DFT results

Ga<sub>2</sub>Sr<sub>3</sub>O<sub>6</sub> [I4/mmm] was studied in DFT (r2SCAN), where its energy of formation equals -2.68 eV per atom.

Within PET-MAD-S 1.6 (machine-learned potential), CsRb<sub>4</sub>H<sub>5</sub> [R-3m] is found to have an energy of formation of -0.24 eV per atom.

InAu<sub>6</sub>Ca<sub>2</sub> [Fm-3m] was studied in DFT (r2SCAN), where its energy of formation equals -0.51 eV per atom.

Within r²SCAN+rVV10, TiGeSi<sub>2</sub>O<sub>8</sub> [P3] (remark: doubtful: it includes the strain energy of another functional's geometry) is found to have an energy of formation of -2.75 eV per atom.

Cu<sub>3</sub>Li [Pm-3m] was studied in optB86b-vdW, where its energy of formation equals -0.02 eV per atom.

Within BEEF-vdW, Sn<sub>4</sub>Cu [P3<sub>1</sub>21] is found to have an energy of formation of 0.07 eV per atom.

Within rev-vdW-DF2, PtSe<sub>5</sub>SF<sub>2</sub> [P1] is found to have an energy of formation of -0.45 eV per atom.

CaBa<sub>2</sub>N<sub>2</sub> [I4/mmm] was studied in PET-OMAD-S (machine-learned potential), where its energy of formation equals -0.37 eV per atom.